Calculated properties

Within r2SCAN+rVV10, CaCN$_2$ (11$\bar{2}$0)/Ba$_3$P$_4$ (010) is found to have a work of separation of 0.95 J/m², a shortest distance across of 2.74 Å and an interface dipole of -0.36 eV.
Ti$_2$AlN (0001)/As$_2$Te$_3$ (100) was studied in r2SCAN+rVV10, where its shortest distance across equals 2.47 Å and its interface dipole equals 0.40 eV.
a film of V$_2$O$_5$ (001) on SrBiO$_3$ (011) was studied in r2SCAN+rVV10 with HSE06 band edges, where its valence offset (film less substrate) equals -1.87 eV and its conduction offset (film less substrate) equals -0.13 eV.
Within r2SCAN+rVV10, Fm-3m TaN(100) on Pm-3m TaIr3(100) is found to have a work of separation of 4.33 J/m², a shortest distance across of 2.40 Å and a contact potential of -1.93 eV.
Within r2SCAN+rVV10 with HSE06 band edges, hexagonal La (0001) on top of CuInTe$_2$ (103) (remark: this method failed a lab check: a barrier's change between two metals on one substrate) is found to have an electron barrier of 0.17 eV and a hole barrier of 0.66 eV.
a crystalline CdW electrode on a-ZrO$_2$ was studied in r2SCAN (remark: a learned potential made the glass), where its work function of the parted electrode equals 3.974 eV and its unrelaxed work of separation equals 1.958 J/m².
Ge in Pd at 650 K was studied in r2SCAN, where its free energy of segregation to grain boundaries equals -0.806 eV, its segregation energy at the deepest site equals -1.181 eV and its volume added per dissolved atom equals -1.146 Å³.
Within r2SCAN, F interstitial at the interface between Ti$_3$SiC$_2$(0001) and 4H-SiC(0001) (impurity sheet density 3.05×10¹⁴ cm⁻²) (remark: the reference site may not be converged; a lone dopant may differ; an idealized interface; this method failed its lab check on Si and Ge) is found to have a segregation energy (from the interior of 4H-SiC) of -4.06 eV, a segregation energy (from the interior of Ti3SiC2) of -0.65 eV and a partition energy (inside Ti3SiC2 less inside 4H-SiC) of -3.41 eV.
Within r2SCAN, V$_3$Pd in contact with GaN (10$\bar{1}$0) is found to have an interface energy of 1.49 J/m².
a TaS$_2$ contact to InSe monolayer was studied in r2SCAN+rVV10 with HSE06 band edges (remark: this method failed a lab check: a barrier's change between two contacts, against spectra), where its electron barrier equals 1.775 eV and its hole barrier equals 0.637 eV.
F-43m GaAs(110) on P-4m2 InGaAs2(112) [zincblende (110)], fit 2 was studied in r2SCAN+rVV10 with dielectric-dependent hybrid r2SCAN band edges (remark: not checked against measurements), where its valence offset (film less substrate) equals -0.13 eV and its conduction offset (film less substrate) equals 0.63 eV.
a film of Ba$_2$ZnBi$_2$ (010) on BaTiF$_6$ (10$\bar{1}$0) was studied in r2SCAN+rVV10 with HSE06 band edges, where its valence offset (film less substrate) equals 6.57 eV and its conduction offset (film less substrate) equals -0.04 eV.
Within r2SCAN+rVV10 with HSE06 band edges, TiN(001) on AlF3(10−10) (rhombohedral trifluoride structure) is found to have an electron barrier of 2.43 eV.
Within r2SCAN+rVV10, P-3m1 BaMg2P2(0001) on C2/c Bi2Se3O10(110) is found to have a work of separation of 0.99 J/m², a shortest distance across of 1.98 Å and an interface dipole of -0.60 eV.
Within r2SCAN+rVV10, Nb$_3$Au (100)/Fe$_2$B (001) is found to have a work of separation of 4.77 J/m², a shortest distance across of 2.25 Å and a contact potential of -0.85 eV.
Within r2SCAN+rVV10, Pm-3m LaZn(110) on Fd-3m Si(110) is found to have a shortest distance across of 2.58 Å and an interface dipole of -1.65 eV.